Calculated properties

cubic Cu₂Ta (Fd-3m)
functional: r²SCAN
density: 12.62 g/cc
average nearest-neighbor distance: 2.568 Å
a: 6.869 Å
mean distance between the copper site and the 6 closest atoms: 2.429 Å

monoclinic Ni₂VSe₆ (C2/m)
functional: HSE06
average DOS within approximately ±0.2 eV of the Fermi level: 0.192 states/eV per atom
spin polarization near EF: 11.80 %
largest local magnetic moment (spin contribution): 1.752 Bohr magnetons

orthorhombic VCu₃Se₂Te₂ (Cmm2), P1 order
functional: r²SCAN
energy relative to the Cmm2 ordering: 0.006 meV per atom

monoclinic GaAl₅PAs₂Sb₃ (Cm)
functional: LAK
calculated direct band gap: 1.341 eV

orthorhombic BiCdLi (Cmcm)
functional: rev-vdW-DF2
average DOS within approximately ±0.2 eV of the Fermi level: 0.436 states/eV per atom

tetragonal Pt₅Ni (P4/mmm)
functional: r2SCAN+SOC
remark: doubtful
magnetic moment per atom: 0.34 μB/atom

triclinic C₁₄H₄Cl₆N₄ (P-1)
functional: r2SCAN+D3(BJ)
density: 1.918 g/cc
average nearest-neighbor distance: 1.376 Å
a: 5.761 Å
lattice parameter b: 8.459 Å
c lattice constant: 8.972 Å
average first-shell bond length around the Cl site: 1.777 Å

trigonal Al₃PAsSb (P3m1)
functional: PBEsol
directionally averaged hole effective mass (harmonic mean): 0.271 m0

HfTiSn4Al6 (I-42m), on the lattice of HfTiGa4Al6
functional: HSE06
calculated band gap: 0.00 eV

tetragonal CdBa₂N₂ (I4/mmm), +1% uniaxial strain along [110], other dimensions held
functional: r²SCAN
directionally averaged hole effective mass (harmonic mean): 0.725 m0
total energy per atom referenced to zero strain: 0.484 meV per atom
uniaxial normal stress (compression negative): 0.847 GPa

triclinic C₁₀H₆S₂ (P-1), at 1 GPa
functional: r2SCAN+D3(BJ)
calculated direct band gap: 2.470 eV

hexagonal TiN (P6₃/mmc)
functional: MACE-MPA-0 (machine-learned potential)
relative energy E_rel vs. the WC-type polymorph: -50.27 meV per atom

monoclinic SnMg₂O₄ (C2/m), +0.75% uniaxial strain along [100]
functional: PET-OMat-S (machine-learned potential)
V/N: 12.2 Å³/atom

cubic Ti₇Ir (Fm-3m)
functional: vdW-DF2
remark: doubtful: the average over energy may be far from the value at the Fermi level itself, and can even change the other way
average DOS within approximately ±0.2 eV of the Fermi level: 1.827 states/eV per atom

tetragonal HgPb₃Te₄ (P4/mmm), at 8 GPa
functional: LDA
V/N: 27.3 Å³/atom

trigonal Mg₂SrAs₂O₈ (P-3)
functional: r²SCAN
arithmetic mean of the Voigt and Reuss shear moduli: 24.97 GPa
VRH Young's modulus: 67.62 GPa
elastic stiffness constant C11: 121.2 GPa
elastic stiffness constant C12: 64.30 GPa
elastic stiffness constant C13: 53.70 GPa

monoclinic C₆F₆ (P2₁/c)
functional: r2SCANh
calculated direct band gap: 4.550 eV

triclinic Si₂S₃Se (P-1), P-1 order with 50% unlike pairs
functional: LDA
calculated band gap: 2.41 eV

R-Nb₂O₅
functional: PBEsol
calculated band gap: 2.18 eV
experiment: Nb2O5 (phase not stated): band gap 3.4 eV (n-type)

cubic RhMnTiGe (F-43m)
functional: PET-OMat-S+D3(BJ) (machine-learned potential)
remark: without LO-TO splitting
highest Γ-point phonon frequency: 268 1/cm

monoclinic Pb₂GeCl₆ (C2/m), on the lattice of Pb2GeBr6
functional: LDA
electron effective mass: 0.75 m0

trigonal SnSi₃CGe₃ (P3m1)
functional: PET-OMAD-S (machine-learned potential)
lowest optical phonon frequency at Γ (imaginary shown as negative): 58.10 1/cm

orthorhombic Mo₂ZrHfSi₂ (Pmn2₁)
functional: r2SCAN+SOC
E_f: -0.75 eV per atom

MgPt4PdSb (P4/mmm), +1.5% biaxial strain in the (001) plane, other dimensions held
functional: r²SCAN
remark: doubtful
total energy per atom referenced to zero strain: 9.050 meV per atom